DFT results

We ran DFT-r2SCAN on CaZnPH (space group No. 156) and found that its cell volume per atom is 15.8 Å3/atom.
We ran r²SCAN+rVV10 on Ag2CdGeO4 (space group No. 31) and found that its cell volume per atom is 14.6 Å3/atom.
We ran DFT (LDA) on NaZrTcH6 (space group F-43m) and found that its net magnetic moment μ is 0.00 μB per atom.
We ran DFT-r2SCAN on SnClF (space group No. 39) and found that its density is 4.28 g/cm3, its decomposition energy (negative if stable) is 22 meV per atom and its atomisation energy per atom is 3.59 eV per atom.
We ran DFT-r2SCAN on ZnPaSbO6 (space group No. 149) and found that its net magnetic moment μ is 0.00 μB per atom.
When Sc2Ge2O7 (space group No. 15) is calculated with DFT-HSE06, the theoretical lowest direct bandgap is 5.71 eV.
We ran DFT-r2SCAN on RaPd2Bi2 (space group No. 129) and found that its net transport spin polarization along the majority-spin direction is 0.0 %, its minimum directional plasma frequency is 1.77 eV, its plasma frequency maximized over polarization directions is 4.62 eV, its resistivity scaling figure of merit ρ_0 × λ is 18.2 10⁻¹⁶ Ω m², its ρλ along the best axis is 13.3 10⁻¹⁶ Ω m² and its ρ_0λ along the worst transport axis is 68.6 10⁻¹⁶ Ω m².
When rutile TaO2 (space group No. 136) (temperature: 1600) is calculated with PET-MAD, the average linear CTE (300–1600 K, MD with a universal MLIP) is 4.7 10⁻⁶/K and the axial CTE anisotropy α_max − α_min (300–1600 K, universal MLIP MD) is 27.0 10⁻⁶/K.
When LaGaSb2 (space group No. 20) (element: Sb) is calculated with DFT-r2SCAN, the mean screening shift of the Sb 3d5/2 core level is 0.08 eV.
When KHoTi2O6 (space group No. 57) is calculated with a symmetry test for piezoelectricity, the maximum energy harvesting figure of merit e31,f²/ε is 0.0 GPa, the piezoelectric d coefficient for hydrostatic loading is 0.0 pC/N, the largest shear piezoelectric strain constant is 0.0 pC/N and the maximum thickness-shear electromechanical coupling coefficient k² is 0.0 %.
When AgSbP2S6 (space group No. 148) is calculated with DFT-r2SCAN, the high-frequency dielectric constant is 6.86, the wavenumber of the lowest optical phonon at the Γ point is 15 cm-1 and the highest zone-centre vibrational frequency including the LO shift is 588 cm-1.
We ran DFT-r2SCAN on Re2O5 (space group No. 139) (NSP calculation) and found that its theoretical bandgap energy is 0.00 eV.